Simulation summary

Q: What does DFT (r2SCAN) give for tetragonal Zr2FeCo [P4/mmm]?
A: The local magnetic moment on Zr is -0.39 Bohr magnetons, the local magnetic moment on Fe is 1.53 Bohr magnetons and the local magnetic moment on Co is 1.39 Bohr magnetons.

Task: estimate the r2SCAN+SOC result for monoclinic RbSbB2O6 [Cc].
Answer: valence-band spin splitting 0.00 meV and magnitude of the conduction-band spin splitting 0.00 meV

Task: estimate the r2SCAN+SOC result for CsYCd2Br8 [C2/m].
Answer: r2SCAN band gap with spin-orbit coupling 3.20 eV

Q: What does r2SCAN+rVV10 give for rhombohedral InGe6Se8 [R-3]?
A: The In-5s N(E_F) per eV per In atom is 0.017, the In-5p N(E_F) per eV per In atom is 0.022, the Ge-4s N(E_F) per eV per Ge atom is 0.18, the Ge-4p N(E_F) per eV per Ge atom is 0.17 and the Se-4p N(E_F) per eV per Se atom is 0.42.

Q: What does DFT (r2SCAN) give for orthorhombic Zr3CBi [Cmcm]?
A: The resistivity × MFP, worst axis is 35.0 ×10⁻¹⁶ Ω m².

Q: What does hybrid DFT (HSE06) give for orthorhombic NaAtO3 [Pnma]?
A: The calculated direct band gap is 4.87 eV, the calculated E_g (with SOC) is 4.22 eV and the calculated direct gap E_g,dir with spin-orbit coupling included is 4.29 eV.

Q: What does DFT (r2SCAN) give for monoclinic RuOsP4 [P2/m]?
A: The formation energy from the elements is -0.65 eV per atom.

Q: What does r2SCAN+rVV10 give for trigonal Cs2PaCl6 [P-3m1]?
A: The EFG tensor eigenvalue V_zz for Cs is -1.31 ×10²¹ V/m², the η_Q(Cs) is 0.00, the magnitude of the Cs quadrupole coupling constant is 0.109 MHz, the frequency of the uppermost Cs NQR line is 0.023 MHz, the EFG tensor eigenvalue V_zz for Cl is 2.67 ×10²¹ V/m² and the η_Q(Cl) is 0.55.

Task: estimate the DFT (r2SCAN) result for hexagonal Y3Pd2AgIn3 [P-62m].
Answer: unscreened plasma frequency 3.62 eV, Fermi velocity v_F (rms) 4.62 ×10⁵ m/s, product of resistivity and mean free path 19.9 ×10⁻¹⁶ Ω m², smallest intraband plasma frequency 2.81 eV, maximum plasma frequency 4.86 eV and resistivity scaling figure of merit ρλ for the best axis 12.0 ×10⁻¹⁶ Ω m²

Q: What does DFT (r2SCAN) give for tetragonal VPd5Zn [P4/mmm]?
A: The modulus of elasticity in shear is 62.6 GPa, the Young's modulus E is 165 GPa, the negative ratio of transverse to axial strain is 0.32, the crystal density is 10.1 g/cm3, the incompressibility K is 151 GPa and the universal anisotropy is 1.3.

Q: What does r2SCAN+U give for monoclinic TlCuAlF6 [C2]?
A: The occupation n_6s per Tl atom is 1.9, the normalized first moment of the occupied Tl 6s projected density of states about the VBM is -1.41 eV, the occupation n_6p per Tl atom is 0.3, the normalized first moment of the occupied Tl 6p projected density of states about the VBM is -3.39 eV, the occupation n_3d per Cu atom is 9.1 and the normalized first moment of the occupied Cu 3d projected density of states about the VBM is -3.16 eV.

Task: estimate the DFT (r2SCAN) result for monoclinic Y6P3TeSe2 [C2/m].
Answer: stiffness matrix element C44 81.4 GPa, stiffness matrix element C55 48.2 GPa, stiffness matrix element C66 41.3 GPa, stiffness matrix element C15 19.6 GPa, stiffness matrix element C25 -9.6 GPa and stiffness matrix element C35 -7.4 GPa